Compound; Symmetry; System; Functional; Remark; Result
zinc indium aluminum oxide (Zn3InAlO6); R3m; -2.4% [1-100] uniaxial strain; DFT-PBEsol; -; "E_strain 3.174 meV atom⁻¹; axial stress under uniaxial loading (tensile positive) -3.470 GPa"
vanadium niobium selenide (VNbSe4); P-6m2; -; DFT (LDA); doubtful: it includes the strain energy of another functional's geometry; formation energy -0.80 eV/atom
aluminum antimonide (AlSb); P-6m2; -; DFT (LDA); -; near-Fermi-level density of states (DOS, window half-width ≈ 0.2 eV) 0.504 states/eV per atom
Tm2V3Mn2Ga12 intermetallic; R-3m; -; DFT-PBE; -; cell volume per atom 16.7 Å³/atom
vanadium oxide (VO2); I41/amd; at a pressure of 3 GPa; DFT-PBEsol; -; "near-Fermi-level density of states (DOS, window half-width ≈ 0.2 eV) 0.637 states/eV per atom; DOS spin polarization near EF 95.89 %; maximum atom-resolved spin moment 0.945 μ_B"
In4Al2P3Sb3; P3m1; with the lattice vectors of In4Al2As3Sb3; DFT-PBEsol; -; "mean nearest-neighbour (NN) spacing 2.612 Å; ⟨dNN⟩ (P site, 4-fold coordination) 2.617 Å"
lanthanum titanium aluminum oxide (LaTiAl2O6); P4/nbm; -; DFT-PBEsol; -; "near-Fermi-level density of states (DOS, window half-width ≈ 0.4 eV) 0.220 states/eV per atom; maximum atom-resolved spin moment 0.757 μ_B"
TaNiAl2 intermetallic; I4/mmm; -; DFT-PBE; -; "density 8.235 g/cc; mean nearest-neighbour (NN) spacing 2.687 Å; lattice parameter a 4.547 Å; c-axis lattice parameter 5.728 Å; ⟨dNN⟩ (Ta site, 8-fold coordination) 2.687 Å"